Simulation summary

crystal & symmetry & case & functional & remark & result & expt. \\
\hline
Pb5C4Ge & I-4m2 & +0.5% biaxial strain in the (001) plane & DFT-PBEsol & without LO-TO splitting & ω$_{max}$(Γ) 504 1/cm & - \\
NaLaScNbO$_{6}$ & #146 & - & DFT-HSE06 & - & directionally averaged hole effective mass (harmonic mean) 2.051 m_0; VRH shear modulus G 48.25 GPa; Young's modulus (Voigt–Reuss–Hill average) 124.3 GPa; single-crystal elastic constant C11 213.2 GPa; single-crystal elastic constant C12 99.81 GPa; single-crystal elastic constant C13 46.18 GPa & - \\
wurtzite cadmium sulfide & - & +2% uniaxial deformation along [11$\bar{2}$0], cell otherwise fixed & DFT-r2SCAN & - & calculated direct gap E$_{g}$,dir 1.553 eV & unstrained CdS (P63mc): band gap 2.42 eV (bulk) \\
SnGeSe4 & C2/m & - & rVV10 & - & volume 25.2 Å3/atom & - \\